Calculated properties

r2SCAN gives monoclinic Cu1 Hf4 Ni1 P2 (Pm, no. 6) an average interband dielectric loss factor ε″ over the 800–2500 nm band of 29.

r2SCAN gives orthorhombic Ga1 Ti2 Zn3 (Pmm2, no. 25) a volume per atom of 15.0 Å³ per atom.